DFT results

## Ga2Al4P5As (P3m1, no. 156)
GFN1-xTB (tight binding) results
bulk modulus: 64 GPa

## zinc blende BeS (F-43m, no. 216), -2% uniaxial deformation along [110]
PBEsol results
lowest optical phonon at the zone centre (negative if imaginary): 577.2 cm⁻¹
mean lattice thermal conductivity at 300 K: 189.8 W/(m K)
mean lattice thermal conductivity at 300 K with a single isotope of each element: 211.5 W/(m K)

## TlNaCdO2 (C2/m, no. 12)
r2SCAN results
theoretical smallest direct gap: 1.319 eV

## Mg2CdZn3S6 (P3m1, no. 156)
HSE06 results
theoretical band gap: 1.72 eV

## Mn2Ge (I4/mmm, no. 139)
HSE06 results
density of states within about 0.4 eV of the Fermi level: 0.311 states/eV per atom
spin polarisation near the Fermi level: -4.91 %
largest spin moment on one atom: 4.432 μB

## Li4HCl2Br (P2/m, no. 10)
vdW-DF-cx results
electron effective mass: 0.47 m_e

## ZrTi2W (P4/mmm, no. 123)
PET-OMat-S (machine-learned potential) results
lowest optical phonon at the zone centre (negative if imaginary): 93.58 cm⁻¹

## Ca2Sc2O5 (C2/m)
MACE-MPA-0 (machine-learned potential) results
shear modulus (Hill average): 65.52 GPa
Young's modulus (Hill average): 168.0 GPa
Poisson's ratio (Hill average): 0.282
longitudinal speed of sound in a polycrystal: 7.880 km/s
transverse speed of sound in a polycrystal: 4.340 km/s
elastic Debye temperature: 608.4 K

## HfZr4 (Immm), +2% biaxial strain in the (010) plane
PBEsol results
remark: without LO-TO splitting
highest zone-center phonon: 167 cm-1

## SrMg2P2 (P-3m1, no. 164)
r2SCAN results
remark: without LO-TO splitting
highest zone-center phonon: 312 cm-1

## PdRhIn2 (Fm-3m, no. 225)
PBEsol+DMFT results
largest lasting moment of a d shell in the paramagnet: 0.064 μB
largest instantaneous moment of a d shell: 1.107 μB
mass enhancement of the quasiparticles: 1.074

## Ta2ZrAsP2 (Amm2, no. 38)
r2SCAN results
volume: 17.3 Å³/atom

## Ag2CdZrO4 (I-4)
r2SCAN results
electron effective mass: 0.47 m_e

## Cd3HgZn2Se6 (Cm, no. 8)
PBEsol results
formation energy: -0.53 eV/atom

## delafossite RhPdO2
r2SCAN results
remark: doubtful: two programs disagree under PBEsol
Drude plasma energy (mean over directions): 3.381 eV
resistivity times mean free path, ρλ (along c): 4983 10⁻¹⁶ Ω m²

## ordered In0.6Ga0.4P0.8Sb0.2 (Cm, no. 8)
HSE06 results
lattice constant a: 13.72 Å
lattice constant b: 4.140 Å
lattice constant c: 10.15 Å
density: 4.821 g/cm³
mean distance to the nearest neighbour: 2.453 Å
β of the conventional cell: 119.4 °

## ordered Mg0.5Zn0.5SiAs2 (Pc, no. 7)
PET-MAD-S 1.6 (machine-learned potential) results
bulk modulus: 64 GPa

## Ti2ZrNi4Sb4 (I-42m, no. 121), [100], [001] shear strain component = +4.5%
EV93 results
theoretical band gap: 0.69 eV

## NbAu5 (Cmmm), -1.6% uniaxial strain along [001]
MACE-MPA-0 (machine-learned potential) results
remark: doubtful: it relaxed to a cell whose proportions differ from the given one's by over 8%; without LO-TO splitting
highest zone-center phonon: 146 cm-1

## Be2Ge2BiSb3 (C2, no. 5)
SCAN results
remark: doubtful: the gap is so narrow that the bands may be crossed or inverted
theoretical smallest direct gap: 0.432 eV

## TiTaNb2 (F-43m, no. 216)
BEEF-vdW results
density of states within about 0.2 eV of the Fermi level: 1.851 states/eV per atom
mean Fermi velocity: 3.996 10⁵ m/s
shear modulus (Hill average): 36.09 GPa
Young's modulus (Hill average): 100.7 GPa
elastic constant C11: 209.2 GPa
elastic constant C12: 136.2 GPa

## LaZrBi (P4/nmm, no. 129)
MACE-MPA-0 (machine-learned potential) results
lowest optical phonon at the zone centre (negative if imaginary): 49.27 cm⁻¹

## Rb2LaScS4 (P2/m, no. 10)
r2SCAN results
static dielectric constant: 15.7

## In2BiSe (R-3m, no. 166)
PET-OMat-S (machine-learned potential) results
bulk modulus: 44 GPa

## Ac4Se3SBr4 (I-42m, no. 121)
PBEsol results
shear modulus (Hill average): 14.54 GPa
Young's modulus (Hill average): 39.53 GPa
highest zone-centre vibration of the computed cell: 227.8 cm⁻¹
energy of mixing from AcSBr and AcSeBr in the P4/nmm structure: 3.750 meV/atom
Poisson's ratio (Hill average): 0.359
longitudinal speed of sound in a polycrystal: 3.217 km/s

## Ga5PAsSb3 (R3m), -1.6% biaxial strain in the (10-10) plane
PBEsol results
remark: without LO-TO splitting
highest zone-center phonon: 349 cm-1

## Hg3Cd2Se5 (R3m), on the lattice of Hg3Zn2Se5
SevenNet-0 (machine-learned potential) results
remark: without LO-TO splitting
highest zone-center phonon: 199 cm-1

## Ga4AlP4As (Imm2)
GFN1-xTB (tight binding) results
shear modulus (Hill average): 37.03 GPa
Young's modulus (Hill average): 93.70 GPa
Poisson's ratio (Hill average): 0.265
Vickers hardness (empirical estimate): 5.591 GPa
longitudinal speed of sound in a polycrystal: 5.576 km/s
transverse speed of sound in a polycrystal: 3.152 km/s

## Ti3Co6Ni2Pt (C2/m)
r2SCAN results
remark: doubtful
volume: 12.0 Å³/atom

## Na2LiInBr4Cl2 (P1, no. 1)
r2SCAN results
static dielectric constant: 6.7

## Nb4Ru2Mo3 (P-3m1, no. 164)
PBEsol results
density of states within about 0.2 eV of the Fermi level: 0.646 states/eV per atom
shear modulus (Hill average): 102.7 GPa
Young's modulus (Hill average): 270.9 GPa
elastic constant C11: 382.1 GPa
elastic constant C12: 179.4 GPa
elastic constant C13: 187.5 GPa

## CaMgHf2O6 (Imm2, no. 44)
PBEsol results
lowest optical phonon at the zone centre (negative if imaginary): 87.04 cm⁻¹
mean electronic relative permittivity: 4.426
long-wavelength refractive index (mean over directions): 2.104